First-principles data

At the HSE06+D3 level, ZrS3 in Cmcm (at 1.5 GPa) shows an average volume per atom of 20.5 Å^3/atom.